Computed values

When the reaction O-[C3H9Si]* + InCp → O-In* + [C3H9Si]C5H5 (InCp = (cyclopentadienyl)indium) at a full inhibitor layer of (dimethylamino)trimethylsilane (bound by SiMe3(NMe2) + H* → SiC3H9* + C2H7N; 2.8 per nm²) on amorphous SiO2 with 4.1 OH/nm² (1.45 nm² cell, gas at 10 Pa) is calculated with transition-state theory on ωB97M-V//r2SCAN+rVV10 (remark: not checked against measurements; one patch of a glass that a learned potential made; the slab has a lower form; with estimated vibrations), the common logarithm of the net per-site reaction rate in s⁻¹ at 150 °C, competition from other reactions ignored is -23.2, the common logarithm of the net per-site reaction rate in s⁻¹ at 250 °C, competition from other reactions ignored is -18.6 and the common logarithm of the net per-site reaction rate in s⁻¹ at 350 °C, competition from other reactions ignored is -15.4. We ran r2SCAN-D4//ωB97X-D3(BJ) on a gas-phase ligand-exchange intermediate (reactants Ti(CH3)Cl3 + BH3, products TiH(CH3)Cl2 + BH2Cl) (singlet, with both the old and the new bonds) (remark: not checked against measurements) and found that its enthalpy at 298 K with respect to the infinitely separated reactants is -67.8 kJ/mol. We ran LAK on r2SCAN geometries on a Zn atom (bonded to 4 O; 3.54 Å from the defect) at an O vacancy (charge 0; the missing O was bonded to 2 Ga and 1 Zn; nearest metals Ga at 1.6 Å, Ga at 1.7 Å, Zn at 2.6 Å, Ga at 3.3 Å and Zn at 3.5 Å) in a-InGaZnO4 (low density, 5.24 g/cc) (remark: such values missed their lab check; a learned potential made the glass) and found that its electric quadrupole interaction constant C_Q(⁶⁷Zn) is 20.8 MHz. We ran HSE06 on a vacancy of Zr in monoclinic ZrO2 (P21/c) (charge -1, spin 1/2, about C1 symmetry, nucleus: O with 1 O at 1.31 Å and 2 Zr at 2.20 to 2.39 Å, 1.31 Å from the atom with the most spin) (remark: the state is in doubt) and found that its principal component of A(¹⁷O) with the smallest absolute value is 22.6 MHz, its oxygen-17 hyperfine interaction tensor eigenvalue with the middle absolute value is 26.7 MHz, its ¹⁷O HFC principal value Aii (greatest in magnitude) is -148 MHz and its core-polarisation term of the isotropic ¹⁷O HFCC is 46.4 MHz. When the reaction Al(CH3CH(CH2)CH3)(CH3CH(CH3)O)* → Al(CH3CH(CH3)O)* + CH3CH(CH2)CH3* on Al-terminated Al3Ti(110) is calculated with harmonic transition-state theory on r2SCAN+rVV10//rev-vdW-DF2 (remark: the same calculation in rev-vdW-DF2 missed its lab check on barriers), the log10(kf/s⁻¹) at 200 °C is 1.5, the log10(kf/s⁻¹) at 300 °C is 3.5, the log10(kf/s⁻¹) at 400 °C is 4.9 and the log10 of the backward rate constant in site⁻¹ s⁻¹ at 300 °C and unit coverages is 11.5. We ran LAK on r2SCAN geometries on an O atom (bonded to 3 Ga; 2.86 Å from the defect) at interstitial H (charge -1; as a hydroxyl; nearest metals Zn at 2.5 Å, Ga at 2.6 Å, In at 2.8 Å, In at 2.9 Å and In at 3.0 Å) in amorphous In-Ga-Zn oxide (In:Ga:Zn = 2:3:1) (remark: such values missed their lab check; a learned potential made the glass; metals trap two of the electrons, and in HSE06 such forms are almost never as stable as charge +1; includes a lasting rearrangement of the glass) and found that its NQCC C_Q for ¹⁷O is 4.99 MHz. We ran r2SCAN on Ca on Hf's site in HfO2 (Pca21) and found that its nearest-neighbor Ca-O distance (charge state 0) is 2.13 Å, its Ca displacement from the ideal lattice site, charge state 0 is 0.24 Å, its nearest-neighbor Ca-O distance (charge state -1) is 2.23 Å, its Ca displacement from the ideal lattice site, charge state -1 is 0.06 Å, its nearest-neighbor Ca-O distance (charge state -2) is 2.20 Å and its Ca displacement from the ideal lattice site, charge state -2 is 0.06 Å. When SiGe (F-43m) with In on 3.7% of the Ge sites (8.7×10²⁰ cm⁻³) (ordered alloy, periodic array of neutral dopants, at the undoped r2SCAN lattice, no spin-orbit coupling) is calculated with LAK on r2SCAN geometries (remark: not checked against measurements), the doping shift ΔEv of the lowest-energy component of the split VB edge is -0.579 eV, the Bloch spectral weight of the lowest level of the split VBM is 17 %, the doping-induced shift of the second-lowest VBM-derived level is 0.239 eV and the second-lowest-sublevel spectral weight of the split valence band edge Ev is 81 %.